Q: What does HSEsol give for Ti3Pt2Al (#123)?
A: The elastic modulus C33 is 293.5 GPa, the elastic modulus C44 is 124.2 GPa, the Poisson's ratio from the Hill-averaged bulk and shear moduli is 0.308, the polycrystalline longitudinal sound velocity is 5.356 km/s, the vt (polycrystal) is 2.820 km/s and the Debye temperature from elastic constants is 380.0 K.

Q: What does GGA-PBEsol give for NaSrAlH6 (#216) ([001], [110] shear strain component = +3%)?
A: The E(ε) − E(0) is 0.823 meV per atom and the shear stress is 0.810 GPa.

Q: What does GGA-PBEsol give for Ta3W2Rh (#123)?
A: The N(E) within ~0.4 eV of EF is 0.674 states/eV per atom and the highest zone-center phonon frequency of the computed cell is 202.5 cm⁻¹.

Task: estimate the PBEsol+DMFT result for CaLaTi2O6 (R32).
Answer: highest long-lived on-site d-electron moment in the paramagnetic (PM) phase 0.206 μ_B, max. d-shell μ_inst 1.263 μ_B and quasi-particle mass in units of the bare band mass 1.411

Q: What does HISS give for InAl2N3 (#156) (biaxially strained by +2.25% in the (10-10) plane, cell otherwise fixed)?
A: The computed minimum direct band gap is 2.639 eV.

Task: estimate the AM05 result for Sr2Ir2InSi (P4mm).
Answer: N(E) within ~0.4 eV of EF 0.469 states/eV per atom

Task: estimate the HSEsol result for YMnSi (P4/nmm) (on the lattice of LaMnSi).
Answer: magnetic moment 1.20 μB/atom

Task: estimate the HSE result for L12 Fe3Pt (-1.5% (111) biaxial strain).
Answer: N(E) within ~0.2 eV of EF 0.325 states/eV per atom, spin polarization near the Fermi level -49.37 % and maximum site-projected spin moment 3.302 μ_B
Experimentally, unstrained Fe3Pt (Cu3Au type, Pm-3m) has an ordered moment of 2.7 μB (for Fe, 4.2 K, atomically ordered).

Task: estimate the GGA-PBEsol result for AgPtSb (#216) (lattice fixed to that of CuPtSb).
Answer: N(E) within ~0.2 eV of EF 0.414 states/eV per atom, mean Fermi speed 9.736 10⁵ m/s, direction-averaged ωp 7.438 eV and mean ρ0 × λ over crystal directions 8.639 10⁻¹⁶ Ω m²

Q: What does LDA give for Na2AgInSe2 (#187)?
A: The V/N is 21.9 Å3/atom.

Task: estimate the r²SCAN result for Sc3AlC (P63/mmc) (on the lattice of Sc3AlO).
Answer: N(E) within ~0.2 eV of EF 0.323 states/eV per atom

Task: estimate the LDA result for Ba2ScHfO6 (#225).
Answer: softest optical mode frequency at q = 0 (negative if unstable) 57.44 cm⁻¹

Task: estimate the rVV10 result for Zr3Te2 (I4/mmm).
Answer: formation enthalpy -0.67 eV/atom

Q: What does GGA-PBEsol give for Ti4Pt4Sn3Si (#25) (remark: without LO-TO splitting)?
A: The maximum zone-center phonon frequency (no LO-TO splitting) is 319 cm⁻¹.

Q: What does mBEEF give for Ta2CAs (#160)?
A: The N(E) within ~0.2 eV of EF is 0.418 states/eV per atom and the mean Fermi speed is 6.079 10⁵ m/s.

Q: What does GGA-PBEsol give for Ca2Zn4S2TeSe3 (C2)?
A: The CBM effective mass is 0.16 m0.